Task: estimate the PBEsol result for indium at the zinc position (InZn) (site 2 of 2) in BeZnTe2 (Cm) (1 out of 8) (remark: doubtful: it relaxed to a cell whose proportions differ from the given one's by over 8%).
Answer: energy of substitution 1.5 eV

Q: What does r2SCAN give for O substituting for N (next to 1 Al and 3 Ga) in GaAlN2 (R3m) (1 in 16)?
A: The energy of substitution is -0.5 eV.

Task: estimate the HSE06 result for antimony at the germanium position (SbGe) (site 2 of 5) in Sn2Ge5 (P-1) (1 out of 20) (remark: doubtful).
Answer: energy of substitution 0.6 eV

Q: What does WC give for bismuth at the lead position (BiPb) (site 7 of 9) in Pb5Ge3O11 (P3) (1 out of 15) (remark: doubtful: it includes the strain energy of another functional's geometry)?
A: The energy of substitution is 1.5 eV.